Simulation summary

Task: estimate the HISS result for V₄AlZn₅ intermetallic in P1.
Answer: D(E) averaged from about 0.4 eV below to about 0.4 eV above E_F 0.305 states/eV per atom

Q: What does LAK give for BaVN3 in Cmcm?
A: The D(E) averaged from about 0.4 eV below to about 0.4 eV above E_F is 0.147 states/eV per atom.

Q: What does rSCAN give for ScPt₂Zn intermetallic in Fmmm?
A: The D(E) averaged from about 0.4 eV below to about 0.4 eV above E_F is 0.295 states/eV per atom.

Q: What does DFT (LDA) give for CrAu₅ intermetallic in C2/m (remark: not the ground state)?
A: The D(E) averaged from about 0.4 eV below to about 0.4 eV above E_F is 0.462 states/eV per atom, the spin polarization near the Fermi level is 26.55 % and the largest on-site spin moment is 3.832 μB.

Task: estimate the DFT (LDA) result for W2Nb2Ge3Si5 in P4mm.
Answer: D(E) averaged from about 0.4 eV below to about 0.4 eV above E_F 0.264 states/eV per atom

Task: estimate the DFT-PBEsol result for Ta₃Pt₂ intermetallic in Fmmm (remark: doubtful: it relaxed to a cell whose proportions differ from the given one's by over 8%).
Answer: D(E) averaged from about 0.4 eV below to about 0.4 eV above E_F 0.755 states/eV per atom and highest Γ-point phonon frequency of the simulation cell 178.8 cm⁻¹

Q: What does DFT (LDA) give for ZrAgGa intermetallic in P6₃/mmc?
A: The D(E) averaged from about 0.4 eV below to about 0.4 eV above E_F is 0.709 states/eV per atom.

Task: estimate the DFT (r2SCAN) result for Mo₂RuIr₅Al₄ intermetallic in I4/mmm (+1.6% uniaxial deformation along [100], cell otherwise fixed).
Answer: D(E) averaged from about 0.4 eV below to about 0.4 eV above E_F 0.289 states/eV per atom, ΔE vs. the undeformed cell 5.129 meV per atom and uniaxial tensile stress (negative in compression) 7.244 GPa

Q: What does DFT (r2SCAN) give for LaNb₂Ir₂ intermetallic in Fmmm?
A: The D(E) averaged from about 0.4 eV below to about 0.4 eV above E_F is 0.620 states/eV per atom and the highest Γ-point phonon frequency of the simulation cell is 281.5 cm⁻¹.

Q: What does DFT (r2SCAN) give for CaNi2PtAl2 in Cmmm?
A: The D(E) averaged from about 0.4 eV below to about 0.4 eV above E_F is 0.381 states/eV per atom, the highest Γ-point phonon frequency of the simulation cell is 385.8 cm⁻¹ and the excess enthalpy over a mechanical mixture of P6/mmm CaNi₃Al₂ and P6/mmm CaPt₃Al₂ is -44.36 meV per atom.

Q: What does DFT (r2SCAN) give for ordered Ta₀.₅Nb₀.₅N in Amm2?
A: The D(E) averaged from about 0.4 eV below to about 0.4 eV above E_F is 0.176 states/eV per atom, the highest Γ-point phonon frequency of the simulation cell is 673.5 cm⁻¹ and the excess enthalpy over a mechanical mixture of P63/mmc NbN and P63/mmc TaN is -5.682 meV per atom.

Task: estimate the DFT-PBEsol result for the manganese iron gold carbide MnFeAuC in P2/m.
Answer: D(E) averaged from about 0.4 eV below to about 0.4 eV above E_F 0.691 states/eV per atom, spin polarization near the Fermi level -34.88 %, isotropic shear modulus μ (Hill approximation) 82.21 GPa, VRH Young's modulus 216.9 GPa, highest Γ-point phonon frequency of the simulation cell 694.2 cm⁻¹ and largest on-site spin moment 2.125 μB

Q: What does hybrid DFT (HSE06) give for AuMg₃Zn₂ intermetallic in Amm2?
A: The D(E) averaged from about 0.4 eV below to about 0.4 eV above E_F is 0.213 states/eV per atom.

Q: What does DFT (r2SCAN) give for SrRuO₄F in C2/m (using the CaRuO₄F cell parameters)?
A: The D(E) averaged from about 0.4 eV below to about 0.4 eV above E_F is 0.366 states/eV per atom, the spin polarization near the Fermi level is 91.67 % and the largest on-site spin moment is 0.453 μB.

Task: estimate the rVV10 result for the titanium tin selenide TiSn₃Se₈ in P2/m.
Answer: D(E) averaged from about 0.4 eV below to about 0.4 eV above E_F 0.360 states/eV per atom

Task: estimate the DFT (r2SCAN) result for YNi2GeAs in Fmm2.
Answer: D(E) averaged from about 0.4 eV below to about 0.4 eV above E_F 0.501 states/eV per atom

Q: What does rMS-RPBEl give for Mg3Al in Fmmm?
A: The D(E) averaged from about 0.4 eV below to about 0.4 eV above E_F is 0.421 states/eV per atom.

Task: estimate the TPSS result for A15 Nb3Pt in Pm-3n.
Answer: D(E) averaged from about 0.4 eV below to about 0.4 eV above E_F 1.103 states/eV per atom

Task: estimate the DFT (LDA) result for V₄Fe₃Co₃Al₂ intermetallic in I4/mmm.
Answer: D(E) averaged from about 0.4 eV below to about 0.4 eV above E_F 1.161 states/eV per atom, spin polarization near the Fermi level 15.96 % and largest on-site spin moment 1.155 μB

Task: estimate the hybrid DFT (HSE06) result for W₃ZnCd₂Al₆ intermetallic in Fmmm.
Answer: D(E) averaged from about 0.4 eV below to about 0.4 eV above E_F 0.071 states/eV per atom, highest Γ-point phonon frequency of the simulation cell 379.3 cm⁻¹ and excess enthalpy over a mechanical mixture of I4/mmm WZnAl₂ and I4/mmm WCdAl₂ 10.79 meV per atom

Q: What does r²SCAN+D3(BJ) give for the copper silver sulfide Cu₇AgS₄ in Cm?
A: The D(E) averaged from about 0.4 eV below to about 0.4 eV above E_F is 0.076 states/eV per atom and the highest Γ-point phonon frequency of the simulation cell is 334.4 cm⁻¹.

Task: estimate the hybrid DFT (HSE06) result for ordered Sn₀.₂₅Ge₀.₇₅ in Cm.
Answer: D(E) averaged from about 0.4 eV below to about 0.4 eV above E_F 0.033 states/eV per atom

Task: estimate the WC result for Pb3Ge5 in Pmm2.
Answer: D(E) averaged from about 0.4 eV below to about 0.4 eV above E_F 0.215 states/eV per atom

Task: estimate the DFT-PBEsol result for Ti8CuRuRh2 in I4/mmm.
Answer: D(E) averaged from about 0.4 eV below to about 0.4 eV above E_F 0.720 states/eV per atom, isotropic shear modulus μ (Hill approximation) 81.33 GPa, VRH Young's modulus 210.1 GPa, C11 272.9 GPa, C12 112.0 GPa and C13 128.6 GPa

Q: What does DFT-PBEsol give for Ga₅Sb₃N₆As₂ in P3m1 (using the Ga₅Al₃N₆As₂ cell parameters)?
A: The D(E) averaged from about 0.4 eV below to about 0.4 eV above E_F is 0.182 states/eV per atom.

Q: What does hybrid DFT (HSE06) give for the scandium indium bismuth oxide Sc₃InBi₂O₄ in Amm2?
A: The D(E) averaged from about 0.4 eV below to about 0.4 eV above E_F is 0.115 states/eV per atom.

Q: What does optB88-vdW give for CuAgHgGeSe₃Te in P1?
A: The D(E) averaged from about 0.4 eV below to about 0.4 eV above E_F is 0.170 states/eV per atom.

Task: estimate the HISS result for FeCo₂Ga₄ intermetallic in I4/mmm (remark: doubtful: the cell isn't fully relaxed).
Answer: D(E) averaged from about 0.4 eV below to about 0.4 eV above E_F 0.240 states/eV per atom, spin polarization near the Fermi level -30.06 % and largest on-site spin moment 2.670 μB

Task: estimate the vdW-DF-cx result for Hf₃NbAl₂ intermetallic in C2/m.
Answer: D(E) averaged from about 0.4 eV below to about 0.4 eV above E_F 0.815 states/eV per atom

Q: What does DFT (LDA) give for Ir₆Zn₃ZrAl₂ intermetallic in Immm?
A: The D(E) averaged from about 0.4 eV below to about 0.4 eV above E_F is 0.245 states/eV per atom.

Q: What does DFT-PBEsol give for the iron cobalt germanide FeCo₅Ge₂ in I4/mmm?
A: The D(E) averaged from about 0.4 eV below to about 0.4 eV above E_F is 1.361 states/eV per atom, the spin polarization near the Fermi level is -56.14 %, the isotropic shear modulus μ (Hill approximation) is 69.50 GPa, the VRH Young's modulus is 188.2 GPa, the highest Γ-point phonon frequency of the simulation cell is 297.2 cm⁻¹ and the largest on-site spin moment is 2.400 μB.

Task: estimate the DFT (LDA) result for Ti4S3Se3Te2 in P3m1.
Answer: D(E) averaged from about 0.4 eV below to about 0.4 eV above E_F 0.504 states/eV per atom